Au2CuSn3 [P21/m], Pd substituting for Cu, 1 in 4 by r2SCAN => density of states N(E) averaged over approximately EF ± 0.4 eV 0.340 states/eV per atom
1T-niobium disulphide, substitutional Bi on the S site, substitution level 1/18 by LDA => density of states N(E) averaged over approximately EF ± 0.4 eV 0.492 states/eV per atom